First-principles data

Calculations on In5N2PSbAs (Cm) with DFT-r2SCAN yield a min. optical phonon freq. at Γ (imag. as negative) of 41.11 cm-1.
With DFT-HSE06, we obtain for Sc2SiTe (R-3m, no. 166) a mean atomic volume of 23 A^3/atom.
Calculations on VRuAs (F-43m) with PET-MAD-S 1.6 (machine-learned potential) yield a formation energy of -0.4 eV atom⁻¹.
With PET-OMAD-S (machine-learned potential), we obtain for Al4As3Sb (Pmm2, no. 25) (under biaxial strain of +0.5% in the (001) plane) a mean κ_lat (T = 300 K) of 34.53 W/(m·K) and an average κL at room temperature (isotopically pure) of 34.86 W/(m·K).
With DFT-PBEsol, we obtain for Hf2SnGeO8 (Cmm2, no. 35) a mean atomic volume of 12 A^3/atom.
With HSE12s, we obtain for Rh2ZnIn (P4/mmm) (on the lattice of Rh2ZnAl) a min. optical phonon freq. at Γ (imag. as negative) of 174.1 cm-1.
With LDA+SOC, we obtain for AuIn2AsTe2 (I-4m2) a formation energy of -0.2 eV atom⁻¹.
With DFT-PBEsol, we obtain for WSi5C6 (C222, no. 21) a mean atomic volume of 11 A^3/atom.
With DFT-r2SCAN, we obtain for PbSnSSe (R3m, no. 160) ((0001) in-plane biaxial strain of -3%, no out-of-plane cell relaxation) (remark: doubtful) a calculated band gap Eg of 0.0 eV.
Calculations on iron pernitride (Pnnm, no. 58) with DFT-PBEsol (remark: without LO-TO splitting) yield a maximum zone-center phonon frequency (no LO-TO splitting) of 1061 cm-1.
Calculations on TiNbNi2Zn2 (P-3m1) with r²SCAN+SOC yield a D(E) averaged from about 0.2 eV below to about 0.2 eV above EF of 0.423 states/eV per atom.
Calculations on wolframite-type magnesium molybdate with DFT-PBEsol yield a bulk modulus of 137 GPa.
With PET-OMat-S (machine-learned potential), we obtain for Zn4TeS3 (P63mc, no. 186) a bulk modulus of 59 GPa.
Calculations on MgHg2Te3 (Imm2, no. 44) (external pressure of 6 GPa) with DD-RSH-CAM yield a calculated band gap Eg of 1.6 eV.
Calculations on Rh2CuSi (Fm-3m, no. 225) with RPA@r²SCAN yield a formation energy of -0.5 eV atom⁻¹.
With DFT-PBEsol, we obtain for LaZnSi (P63/mmc) a D(E) averaged from about 0.2 eV below to about 0.2 eV above EF of 0.757 states/eV per atom, a G_VRH of 61.24 GPa, a polycrystalline Young's modulus (Hill) of 147.9 GPa, an elastic tensor component C11 of 181.8 GPa, an elastic tensor component C12 of 44.85 GPa and an elastic tensor component C13 of 48.35 GPa.
With r²SCAN+D3(BJ), we obtain for MgAg2SnS4 (P-42m, no. 111) (remark: doubtful: it includes the strain energy of another functional's geometry) a formation energy of -0.7 eV atom⁻¹.
With GFN1-xTB (tight binding), we obtain for Pb3HgSe3Te (R3m, no. 160) (remark: without LO-TO splitting) a maximum zone-center phonon frequency (no LO-TO splitting) of 195 cm-1.
With DFT-HSE06, we obtain for Sr2YAgSe4 (P2/m, no. 10) a calculated band gap Eg of 1.6 eV.
Calculations on CdPb5Se3Te3 (P3m1, no. 156) with PET-OMAD-S (machine-learned potential) yield a bulk modulus of 36 GPa.
With r²SCAN+D3(BJ), we obtain for Al4PAsSb2 (R3m, no. 160) a mean atomic volume of 25 A^3/atom.
Calculations on CdYSn2 (P4/mmm, no. 123) with DFT-r2SCAN yield a min. optical phonon freq. at Γ (imag. as negative) of 76.17 cm-1.
With PET-MAD-S 1.6 (machine-learned potential), we obtain for LiAuTe (P63mc, no. 186) a formation energy of -0.6 eV atom⁻¹.
With PBEsol+D3, we obtain for RbPbSbCl6 (P312, no. 149) (external pressure of 1.5 GPa) a mean atomic volume of 30 A^3/atom.
Calculations on Ru3InSi2 (P4/mmm) with PET-MAD-S 1.6 (machine-learned potential) yield a min. optical phonon freq. at Γ (imag. as negative) of 52.25 cm-1.
With PET-OMAD-S (machine-learned potential), we obtain for NiPdAg2O4 (P2/m) a Debye characteristic temperature from elastic data of 320.6 K.
Calculations on HfRhNiZn (I-4m2, no. 119) with DFT-PBEsol yield an orientation-averaged ρλ product of 13.32 10⁻¹⁶ Ω m², a basal-plane ρλ of 39.44 10⁻¹⁶ Ω m², a ρ0λ along c of 5.729 10⁻¹⁶ Ω m², a Voigt-Reuss-Hill Poisson ratio ν_VRH of 0.347, a speed of sound (longitudinal, polycrystalline) of 4.771 km/s and a polycrystalline transverse sound velocity of 2.309 km/s.
Calculations on Hf2MoAu (P4/mmm, no. 123) with DFT-r2SCAN yield a mean atomic volume of 19 A^3/atom.
With DFT (LDA), we obtain for Mg2Rh (C2/m) a D(E) averaged from about 0.4 eV below to about 0.4 eV above EF of 0.326 states/eV per atom.
With PBEsol+D3, we obtain for InGaSTe (P-3m1, no. 164) a G_VRH of 17.73 GPa, a polycrystalline Young's modulus (Hill) of 45.12 GPa, an elastic tensor component C11 of 66.25 GPa, an elastic tensor component C12 of 24.87 GPa, an elastic tensor component C13 of 17.70 GPa and an elastic tensor component C33 of 49.26 GPa.
Calculations on CsYSnCl6 (P312) (-2.25% biaxial strain in the (0001) plane) with PET-OMAD-S (machine-learned potential) yield a mean atomic volume of 36 A^3/atom.
Calculations on RbPCl3F (P1) with DFT-HSE06 yield a formation energy of -1.5 eV atom⁻¹.